compound & system & theory & remark & transition-state energy relative to the separated reactants [eV] & activation barrier relative to the adsorbed state [eV] \\
\hline
amorphous SiO$_{2}$ with 4.1×10¹⁴ OH/cm² & reaction [C4H9O3P]H* + Ru(EtCp)2 → [C4H9O3P]Ru(EtCp)* + EtCpH (Ru(EtCp)2 = bis(ethylcyclopentadienyl)ruthenium) at a full inhibitor layer of butylphosphonic acid (bound by BuPO3H2 + OH* → PC4H10O3* + H2O; 3.4 per nm²), 1.45 nm² of surface per supercell & ωB97M-V//r2SCAN+rVV10 & not checked against measurements; from a constrained structure, not a true saddle; one patch of a glass that a learned potential made; the slab has a lower form & 2.12 & 3.10 \\